SnGeSeS3 (P1, #1) / PBE+D3(BJ) (remark: doubtful: it includes the strain energy of another functional's geometry) / energy of mixing from SnGeS4 and SnGeSe4 in the I-4 structure: 2.610 meV/atom